Calculated properties

- phosphorus substituted for nickel at the (111) twin boundary in MnP-structured NiSi, with 0.88 solute atoms per square nanometre: r2SCAN meta-GGA (remark: not checked against measurements) segregation energy from the same sort of site in bulk NiSi (negative if bound) (most stable site) -1.47 eV